bare C54-phase TiSi<sub>2</sub>(001), In atom (bonded to 3 C, and to 2 Si of the surface) of intact adsorbed InMe3, coverage 0.64 per nm² by RPBE ΔSCF on r2SCAN+rVV10 geometries (remark: its lab check passed, but had no case like this; the thin slab distorts; the surface is metastable, as it has a lower form; its calibration, in a metal, may not carry over; at best metastable, as a reacted form is lower) -> In 3d5/2 binding energy (referenced to the Fermi level, calibrated to one measured line) 443.82 eV
amorphous Si3N4 with 4.3 NH2 and 4.3 NH per nm², In atom (bonded to 3 C, and to N of the surface) of intact adsorbed InMe3, coverage 0.86 per nm² by r2SCAN ΔSCF on r2SCAN+rVV10 geometries (remark: its lab check passed, but had no case like this; one small patch, and a learned potential made the glass; the surface is metastable, as it has a lower form; its calibration, in a metal, may not carry over; at best metastable, as a reacted form is lower) -> In 3d5/2 binding energy (referenced to the vacuum level of the adsorbate-free surface, calibrated to one measured line) 447.88 eV
hydroxylated wurtzite ZnO(0001), with 5.6 bridging OH per nm², In atom (in CH4InO; bonded to O and C, and to 2 O of the surface) of the adsorbed product of the step O-InMe2* + H2O → O-InMe(OH)* + CH4 (earlier: InMe3 binds at O-H and loses Me as CH4), coverage 0.92 per nm² by r2SCAN ΔSCF on r2SCAN+rVV10 geometries (remark: its lab check passed, but had no case like this; the slab has an unscreened polarization field; the slab's own field lowers the top's lines by roughly 0.2 eV against the substrate's; its calibration, in a metal, may not carry over; the product may have lower forms) -> In 3d5/2 binding energy (referenced to the vacuum level of the adsorbate-free surface, calibrated to one measured line) 447.83 eV
gaseous indium triiodide (InI3), In atom (bonded to 3 I), isolated molecule by PBEsol ΔSCF on r2SCAN+rVV10 geometries (remark: its lab check passed, but lacked some of these elements; its calibration, in a metal, may not carry over) -> In 3d5/2 binding energy (referenced to the vacuum level, calibrated to one measured line) 452.28 eV
surface-hydroxylated m-HfO<sub>2</sub>(-111) (2.3 OH_t and 2.3 OH_br per nm²), In atom (bonded to 3 C, and to O of the surface) of intact adsorbed InMe3, coverage 0.76 per nm² by HSE06 ΔSCF on r2SCAN+rVV10 geometries (remark: its lab check passed, but had no case like this; its calibration, in a metal, may not carry over) -> In 3d5/2 binding energy (referenced to the vacuum level of the adsorbate-free surface, calibrated to one measured line) 449.44 eV
amorphous InGaZnO<sub>4</sub> with 6.9 OH groups/nm², surface In atom (bonded to 5 O; 4.1 Å below the adsorbate-free surface's top heavy atom; one of 2 alike) beside the adsorbed product of the step O-H* + O-Mg(C5H5)* → (O)2Mg* + CpH (earlier: MgCp2 binds at O-H and loses Cp as CpH), coverage 0.86 per nm² by r2SCAN ΔSCF on r2SCAN+rVV10 geometries (remark: its lab check passed, but had no case like this; one small patch, and a learned potential made the glass; the surface is metastable, as it has a lower form; its calibration, in a metal, may not carry over; the product may have lower forms) -> In 3d5/2 binding energy (referenced to the vacuum level of the adsorbate-free surface, calibrated to one measured line) 448.95 eV
InP(100)-(2×2), ending in P dimers with one H each, surface In atom (bonded to 4 P; 1.6 Å below the surface's top heavy atom; one of 8 alike) by HSE06 ΔSCF on r2SCAN+rVV10 geometries (remark: its lab check passed, but had no case like this; its calibration, in a metal, may not carry over) -> In 3d5/2 binding energy (referenced to the vacuum level, calibrated to one measured line) 449.05 eV
gaseous trimethylindium (InMe3), In atom (bonded to 3 C), isolated molecule by PBEsol ΔSCF on r2SCAN+rVV10 geometries (remark: its lab check passed, but lacked some of these elements; its calibration, in a metal, may not carry over) -> In 3d5/2 binding energy (referenced to the vacuum level, calibrated to one measured line) 450.50 eV
bare GaAs(110), In atom (in C2H6In; bonded to 2 C, and to As of the surface) of reacted InMe3 (split into C2H6In (on As) and CH3 (on Ga)), coverage 0.74 per nm² by r2SCAN ΔSCF on r2SCAN+rVV10 geometries (remark: its lab check passed, but had no case like this; its calibration, in a metal, may not carry over; other products may be lower) -> In 3d5/2 binding energy (referenced to the vacuum level of the adsorbate-free surface, calibrated to one measured line) 449.74 eV
bare Mo(110), In atom (in C2H6In; bonded to 2 C, and to 4 Mo of the surface) of the adsorbed product of the step InMe3 → InMe2* + Me*, coverage 0.89 per nm² by RPBE ΔSCF on r2SCAN+rVV10 geometries (remark: its lab check passed, but had no case like this; its calibration, in a metal, may not carry over; the product may have lower forms) -> In 3d5/2 binding energy (referenced to the Fermi level, calibrated to one measured line) 443.77 eV
amorphous SiO<sub>2</sub> with 4.1 OH groups/nm², In atom (bonded to 3 O of the surface) of the adsorbed product of the step O-H* + (O)2InMe* → (O)3In* + CH4 (earlier: InMe3 binds at O-H and loses Me as CH4, then the grafted group loses Me as CH4 to another O-H), coverage 0.69 per nm² by r2SCAN ΔSCF on r2SCAN+rVV10 geometries (remark: its lab check passed, but had no case like this; one small patch, and a learned potential made the glass; the surface is metastable, as it has a lower form; its calibration, in a metal, may not carry over; the product may have lower forms) -> In 3d5/2 binding energy (referenced to the vacuum level of the adsorbate-free surface, calibrated to one measured line) 452.29 eV
adsorbate-free In<sub>2</sub>O<sub>3</sub>(111) in the bixbyite structure, surface In atom (bonded to 4 O, and to Cl of the adsorbate; 0.8 Å below the adsorbate-free surface's top heavy atom) beside the adsorbed product of the step HfCl4 → HfCl3* + Cl*, coverage 0.56 per nm² by HSE06 ΔSCF on r2SCAN+rVV10 geometries (remark: its lab check passed, but had no case like this; its calibration, in a metal, may not carry over; the product may have lower forms) -> In 3d5/2 binding energy (referenced to the vacuum level of the adsorbate-free surface, calibrated to one measured line) 449.77 eV
bare In0.5Ga0.5As(110), surface In atom (bonded to 3 As; 0.7 Å below the surface's top heavy atom; one of 3 alike) by HSE06 ΔSCF on r2SCAN+rVV10 geometries (remark: its lab check passed, but had no case like this; the alloy is an ordered stand-in; its calibration, in a metal, may not carry over) -> In 3d5/2 binding energy (referenced to the vacuum level, calibrated to one measured line) 449.34 eV
(111)-oriented TiN with O on every N site of the next growth layer and H attached to one of every three such O atoms, In atom (bonded to 3 C, and to O of the surface) of intact adsorbed InMe3, coverage 1.08 per nm² by r2SCAN ΔSCF on r2SCAN+rVV10 geometries (remark: its lab check passed, but had no case like this; an idealized termination; its calibration, in a metal, may not carry over; the hole is probably overscreened in this small cell) -> In 3d5/2 binding energy (referenced to the Fermi level, calibrated to one measured line) 444.41 eV
adsorbate-free Ir (111) facet, In atom (in Cl2In; bonded to 2 Cl, and to 3 Ir of the surface) of reacted InCl3 (split into Cl2In (on Ir) and Cl (on Ir)), coverage 0.98 per nm² by PBEsol ΔSCF on r2SCAN+rVV10 geometries (remark: its lab check passed, but had no case like this; its calibration, in a metal, may not carry over; other products may be lower) -> In 3d5/2 binding energy (referenced to the Fermi level, calibrated to one measured line) 443.93 eV
Si(100)-(2×1) with the dangling bond of every dimer atom saturated by one F, In atom (in C2H6In; bonded to 2 C, and to F of the surface) of reacted InMe3 (split into C2H6FIn (with F from the slab, with no bond to the surface) and CH3 (on Si)), coverage 0.85 per nm² by HSE06 ΔSCF on r2SCAN+rVV10 geometries (remark: its lab check passed, but had no case like this; its calibration, in a metal, may not carry over; other products may be lower) -> In 3d5/2 binding energy (referenced to the vacuum level of the adsorbate-free surface, calibrated to one measured line) 451.21 eV